At the DFT-PBEsol level, Ti2TaMoSi4 (space group Pmm2) (+1.5% biaxial strain in the (001) plane) shows a density of states within about 0.2 eV of the Fermi level of 0.493 states/eV per atom, an energy relative to the unstrained cell of 6.294 meV/atom and a mean in-plane stress, positive in tension of 3.847 GPa.